{"formula": "PbZn5S4Te2", "sg": "Cm", "case": "on the lattice of HgZn5S4Te2", "xc": "DFT-PBEsol", "remark": "without LO-TO splitting", "highest phonon wavenumber at q = 0 (without LO–TO splitting) [cm-1]": 331}
{"formula": "hafnium zirconium nitride (Hf3ZrN)", "sg": "Pm-3m", "xc": "BEEF-vdW", "mean atomic volume [Å³/atom]": 18.4}
{"formula": "CaTi2O4-type MgAl2O4", "xc": "hybrid DFT (HSE06)", "remark": "doubtful: it includes the strain energy of another functional's geometry", "E_form [eV atom⁻¹]": -3.04, "experiment": "MgAl2O4 (spinel, Fd-3m): formation enthalpy -2300.3 kJ/mol (298 K, assessed for consistency with phase equilibria)"}
{"formula": "InGa3Al2N6", "sg": "P-4m2", "xc": "DFT-PBEsol", "remark": "doubtful", "orientationally averaged effective hole mass (harmonic average) [m0]": 0.515}
{"formula": "ordered Ga0.75Al0.25P0.5Sb0.5", "sg": "P3m1", "xc": "rVV10", "mean density of states in a window of roughly ±0.2 eV centred on E_F [states/eV per atom]": 0.067}
{"formula": "Sr3AgPd2Zn3Ga3", "sg": "Cm", "xc": "vdW-DF2", "mean density of states in a window of roughly ±0.4 eV centred on E_F [states/eV per atom]": 0.553}
{"formula": "half-Heusler ScAuSn", "sg": "F-43m", "case": "at 2 GPa", "xc": "hybrid DFT (HSE06)", "a-axis length [angstrom]": 6.420, "D_calc [g cm⁻³]": 9.052, "avg. NN distance r_NN [angstrom]": 2.780, "shortest center-to-vertex distance in the Sn coordination polyhedron [angstrom]": 2.780, "largest Sn–ligand distance in the first coordination shell [angstrom]": 2.780, "relative volume change [%]": -1.880, "experiment": "ScAuSn (MgAgAs type, F-43m) at ambient pressure: a = 6.419 Å"}
{"formula": "Lu2NbPO8", "sg": "P-42m", "xc": "DFT (r2SCAN)", "remark": "doubtful: the cell and its end members may not have kept one structure", "mixing enthalpy with respect to P4/nbm LuPO4 and P4/nbm LuNbO4 [meV atom⁻¹]": 24.06}
{"formula": "aluminum tungsten oxide (Al2WO6)", "sg": "P-31m", "xc": "DFT (r2SCAN)", "frequency of the lowest Γ-point optical mode (negative values denote imaginary frequencies) [cm-1]": 263.4, "relative permittivity ε_r (electronic contribution, averaged over directions)": 4.840, "mean long-wavelength refractive index": 2.200, "birefringence (n_e − n_o)": 0.160}
{"formula": "Cr-Cu-Pd compound CrCu2Pd", "sg": "P4/mmm", "xc": "r²SCAN+rVV10", "mean atomic volume [Å³/atom]": 13.1}
{"formula": "ordered PbHf0.5Ti0.5O3", "sg": "Imm2", "case": "at 4 GPa", "xc": "SevenNet-l3i5+D3(BJ) (machine-learned potential)", "mean atomic volume [Å³/atom]": 13.8}
{"formula": "thallium vanadium fluoride (Tl2VF6)", "sg": "Fm-3m", "case": "+1.6% uniaxial strain along [111]", "xc": "MACE-MPA-0 (machine-learned potential)", "remark": "without LO-TO splitting", "highest phonon wavenumber at q = 0 (without LO–TO splitting) [cm-1]": 578}
{"formula": "Pt-Ni-Cu compound PtNiCu6", "sg": "P4/mmm", "xc": "hybrid DFT (HSE06)", "calculated band-gap energy [eV]": 0.00}
{"formula": "lanthanum iron zinc oxide (La2FeZnO6)", "sg": "R-3", "case": "at 15 GPa", "xc": "DFT-PBEsol", "relative volume change [%]": -6.908}
{"formula": "GaBrI2", "sg": "P-1", "case": "at 2 GPa", "xc": "r²SCANh", "calculated minimum vertical band gap [eV]": 2.867}
{"formula": "HgMg2ZnSeTe3", "sg": "Amm2", "xc": "MACE-MPA-0 (machine-learned potential)", "isotropic aggregate V_S [km s⁻¹]": 1.714, "Debye temperature from elastic constants [K]": 179.8}